First-principles data

compound; symmetry; case; theory; shortest In–Se bond length, q = +1 [angstrom]; indium displacement from the lattice site in the +1 charge state [angstrom]
MgZn7Se8; F-43m; In on Mg's site, an ordered alloy; r2SCAN; 2.56; 0.02